Calculations on PmPb3NaO5 in Pmna with r²SCAN yield an average volume per atom of 18.4 Å³/atom.

With r²SCAN+rVV10, we obtain for Sb2Po2Te in C2/m an average volume per atom of 34.5 Å³/atom.